With HSE06-D3//r2SCAN+rVV10, we obtain for atomic F adsorbed on Si0.5Ge0.5(100)-(2×1), with one Cl on each dimer atom (coverage of 0.82 nm⁻²) (remark: not checked against measurements; one random arrangement of the alloy; a bond of the surface opens) an adsorption energy (negative if bound) of -3.79 eV and an adsorption energy (against half a free F2 molecule) of -3.02 eV.

Calculations on the phosphorus monovacancy (V_P) in zincblende aluminium phosphide (defects of charge +1, ignoring scattering from mobile carriers) with PBEsol (partly with r2SCAN force constants) + T-matrix and Boltzmann transport (remark: the same calculation in r2SCAN missed its lab check on dopants that give free carriers; the defect's scattering is probably a little low; a lower structure may have been missed; this charge state may not be the stable one; rough, as an atom is too loosely held to be harmonic) yield a threshold defect concentration (lowering the lattice thermal conductivity at 300 K by 10%) of 1.9e+18 cm⁻³ and a threshold defect concentration (lowering the lattice thermal conductivity at 300 K by 50%) of 3.9e+19 cm⁻³.

With RPBE ΔSCF on r2SCAN+rVV10 geometries, we obtain for a Cl atom (in Cl3Mo; bonded to Mo, and to Mo of the surface) of the adsorbed product of the step MoCl4* → MoCl3* + Cl* (earlier: MoCl5 dissociates at its bond to Cl) on bare (110)-oriented molybdenum surface (surface coverage 0.89 nm⁻²) (remark: its lab check passed, but had no case like this; the product may have lower forms) a core-level Cl 2p3/2 binding energy (from the Fermi level, calibrated to one measured line) of 198.65 eV.

Calculations on an O atom (neighbours Zn at 1.95 Å (which has 5 O), Zn at 1.96 Å (4 O), Zn at 2.07 Å (4 O), In at 2.20 Å (4 O); 3.38 Å from the defect) at an O vacancy (charge 0; the missing O was bonded to 2 In and 2 Zn; nearest metals Zn at 1.7 Å, In at 1.7 Å, In at 2.3 Å, Zn at 3.0 Å and Ga at 3.5 Å) in a-InGaZnO (In:Ga:Zn = 1:1:2) with HSE06 on r2SCAN geometries (remark: such values missed their lab check; a learned potential made the glass; the structure isn't a minimum in HSE06; the sign means little, as η is near 1) yield a quadrupole coupling C_Q of ¹⁷O of -0.90 MHz and a field-gradient asymmetry η of 0.82.

Calculations on Al(CH3CH(CH2)CH3)Cl2/Al3Ti(110) (Al-terminated) with RPBE//rev-vdW-DF2 (remark: the same calculation in rev-vdW-DF2 missed its lab check) yield an adsorption energy (negative if bound) of -0.76 eV and a formation energy (against Al(s), CH4(g), HCl(g) and H2(g)) of 0.29 eV.

Calculations on an In atom (neighbours O at 2.10, 2.12, 2.12, 2.23, 2.42 and 2.52 Å; nearest metal Zn at 3.27 Å; 3.18 Å from the defect) at interstitial H (charge +1; as a hydroxyl; nearest metals Zn at 2.5 Å, In at 2.7 Å, In at 2.8 Å, In at 3.2 Å and In at 3.2 Å) in amorphous In-Ga-Zn oxide (In:Ga:Zn = 2:1:1) with DFT-r2SCAN (remark: such values missed their lab check, which had only other elements; a learned potential made the glass) yield a quadrupole coupling C_Q of ¹¹⁵In of -127 MHz and a field-gradient asymmetry η of 0.77.

With DFT-r2SCAN, we obtain for a Ga atom (bonded to 5 O; 3.96 Å from the defect) at an O vacancy holding one H (charge -1; as H on metal; the missing O was bonded to 1 In, 1 Ga and 2 Zn; nearest metals Zn at 1.7 Å, Zn at 1.8 Å, Ga at 1.8 Å, In at 2.6 Å and Zn at 3.3 Å) in a-InGaZnO4 (cooling rate 270 K/ps) (remark: not checked against measurements; a learned potential made the glass; it may ionize in a larger cell; metals trap two of the electrons, and in HSE06 such forms are almost never as stable as charge +1; without the cell's charged background, about 0.2 eV higher per unit of positive charge; with the core hole its sign may differ) an initial-state Ga 1s binding-energy shift (relative to its element's mean in the defect-free film) of -0.29 eV and an initial-state Ga 1s binding-energy shift (relative to the same atom without the defect) of -0.18 eV.

Calculations on H in an interstitial position adjacent to O incorporated on the N sublattice in hexagonal gallium(III) nitride (charge 0, Cs symmetry, local vibrational mode: the highest of 4) with DFT-r2SCAN yield a share of the mode's kinetic energy (on the defect's H) of 0.98 and an angle of the motion from the c axis (for the defect's H) of 90 degrees.

With DFT-HSE06, we obtain for Rh on a lattice site in silicon-I (ground-state configuration in each charge state) a transition level above the valence band top at a hydrostatic volume change of -1.5% (+1/0) of 0.580 eV, a transition level above the valence band top at a hydrostatic volume change of +1.5% (+1/0) of 0.591 eV, a transition level above the valence band top at -2% biaxial strain in the (001) plane in the most favourable orientation (+1/0) of 0.374 eV, a transition level above the valence band top at +2% biaxial strain in the (001) plane in the most favourable orientation (+1/0) of 0.350 eV, a transition level above the valence band top at -1% strain under uniaxial stress along [110] in the most favourable orientation (+1/0) of 0.482 eV and a transition level above the valence band top at +1% strain under uniaxial stress along [110] in the most favourable orientation (+1/0) of 0.484 eV.

Calculations on Al(CH3CH(CH2)CH3)F2 adsorbed on Al/Co-terminated CoAl(110) with detailed balance with unit sticking on optB88-vdW//rev-vdW-DF2 (remark: the same calculation in rev-vdW-DF2 missed its lab check on binding energies) yield a log10 of the desorption rate constant in s⁻¹ (200 °C) of -2.7, a log10 of the desorption rate constant in s⁻¹ (300 °C) of 0.9 and a log10 of the desorption rate constant in s⁻¹ (400 °C) of 3.5.

With rev-vdW-DF2 on r2SCAN+rVV10 geometries, we obtain for single Rh atom on freestanding monolayer h-BN with a divacancy (remark: the same calculation in r2SCAN+rVV10 missed its lab check) a binding energy (at its deepest site, against the free atom, positive if bound) of 7.98 eV, an energy relative to the free atom (at the transition state for passing through) of -7.21 eV, an energy relative to an adatom on the pristine sheet (at its deepest site) of -6.65 eV and an energy relative to an adatom on the pristine sheet (at the transition state for passing through) of -5.88 eV.

Calculations on SrZrO3 perovskite (epitaxial (110) film, in-plane biaxial strain of -2%, orthorhombic Pnma, pseudocubic a ≤ b, monodomain, 0 K, strain held fixed) with DFT (LDA) (remark: not checked against measurements) yield a lowest principal static permittivity of 26.1, a middle principal static permittivity of 28.1 and a highest principal static permittivity of 31.9.

With rev-vdW-DF2, we obtain for adsorbed Ta(CH3C(CH2)CH3)I4 on the aluminum-terminated (110) surface of Al3Ta (remark: this method missed its lab check) a formation energy (against Ta(s), CH4(g), HI(g) and H2(g)) of -1.78 eV.

With DFT (LDA), we obtain for wurtzite AlN with P on 4.17% of the anion sites (stress-free, Al48P2N46 cell) (remark: not checked against measurements) a lattice constant a of 3.119 Å and a lattice constant c of 4.989 Å.

With PBEsol ΔSCF on r2SCAN+rVV10 geometries, we obtain for a surface Ir atom (bonded to O and 9 Ir, and to N of the adsorbate; 1.1 Å below the adsorbate-free surface's top heavy atom; one of 2 alike) beside adsorbed atomic N on Ir(111)-(2×2) with 0.25 ML of O in fcc sites (surface coverage 0.98 nm⁻²) a core-level Ir 4f7/2 binding energy (from the Fermi level, calibrated to one measured line) of 60.98 eV and a core-level Ir 4f7/2 binding-energy shift (relative to the substrate's own line) of 0.17 eV.

With LAK + Boltzmann transport with a constant mean free path, we obtain for gamma-titanium monohydride (space group P42/mmc) (cell and coordinates from the r²SCAN meta-GGA) (remark: the same calculation in r2SCAN missed its lab check; the lattice has imaginary phonons at 295 K in one or more functionals; so anisotropic that a polycrystal's value can lie far from the mean) an apparent carrier density from the size of the mean Hall coefficient at 295 K of 6.83 ×10²² cm⁻³ and a Hall mobility at 295 K per nm of mean free path of 0.593 cm²/(V s).